Task: estimate the HSE06 result for V2AcGdO8 [I-4m2, tetragonal].
Answer: theoretical VBM–CBM gap 4.47 eV

Task: estimate the HSE06 result for EuKCs2F6 [P-1, triclinic].
Answer: theoretical VBM–CBM gap 5.29 eV

Q: What does HSE06 give for ThKP3O10 [P2_12_12_1, orthorhombic]?
A: The theoretical VBM–CBM gap is 7.23 eV.

Q: What does HSE06 give for Sr2ScO3Br [P4/nmm]?
A: The theoretical VBM–CBM gap is 5.54 eV.

Q: What does HSE06 give for MnAg5Se5 [C2/m, monoclinic]?
A: The theoretical VBM–CBM gap is 0.00 eV.

Q: What does HSE06 give for Mg3Cs4H10 [Cmce, orthorhombic]?
A: The theoretical VBM–CBM gap is 4.27 eV.

Task: estimate the r²SCAN+rVV10 result for SnTlPS4 [Pna2_1, orthorhombic].
Answer: theoretical VBM–CBM gap 1.75 eV

Task: estimate the r2SCAN result for Zn4ScLa3 [P4/mmm, tetragonal].
Answer: theoretical VBM–CBM gap 0.00 eV

Q: What does HSE06 give for C6H9N15O4 [P-1]?
A: The theoretical VBM–CBM gap is 2.30 eV.

Task: estimate the HSE06 result for PtNi3Fe [P-1, triclinic].
Answer: theoretical VBM–CBM gap 0.00 eV

Task: estimate the r2SCAN result for CoCuTe6 [R-3, rhombohedral].
Answer: theoretical VBM–CBM gap 0.00 eV

Q: What does r²SCAN+U give for YbCu3Fe4O12 [Im-3]?
A: The theoretical VBM–CBM gap is 0.00 eV.

Q: What does HSE06 give for Cu2FeGeTe4 [I-42m]?
A: The theoretical VBM–CBM gap is 0.63 eV.

Q: What does HSE06 give for CdK3B5O10 [P2_1/c, monoclinic]?
A: The theoretical VBM–CBM gap is 5.67 eV.

Task: estimate the r2SCAN result for Sc2GaAl [Pmma].
Answer: theoretical VBM–CBM gap 0.00 eV

Q: What does r²SCAN+U give for CrSO4 [Cmcm, orthorhombic]?
A: The theoretical VBM–CBM gap is 1.13 eV.